Calculated properties

PET-OMat-S (machine-learned potential) run on Ta₃VO₁₀ (Pmm2, no. 25) (remark: without LO-TO splitting) finished: highest optical phonon frequency at Γ = 883 cm-1
DFT-PBE run on Lu₉V₁₀Ge₁₀ (Immm, no. 71) finished: max. atomic spin moment m_s = 0.000 Bohr magnetons
vdW-DF-C09 run on C49 TiSi2 (Cmcm), +1% biaxial strain in the (010) plane finished: DOS within ~0.2 eV of E_F = 0.276 states/eV per atom
DFT-PBEsol run on Mg4ZnO5 (R-3m), -1.5% uniaxial strain along [0001], other dimensions held finished: average nearest-neighbor distance = 2.095 Å, minimum first-shell distance around O = 2.083 Å, longest O–neighbour distance in the first coordination sphere = 2.125 Å